First-principles data

According to rev-vdW-DF2, Zr(N(CH3)2)4 adsorbed on Al-terminated D023-ZrAl3(110) has a nearest surface Al distance from adsorbate Zr of 3.18 Å, a shortest Zr(adsorbate)–Zr(surface) bond length of 3.40 Å, a nearest surface Al distance from adsorbate N of 1.96 Å, a longest Zr-N bond length in the adsorbate of 2.48 Å and a longest C-N bond length in the adsorbate of 1.48 Å.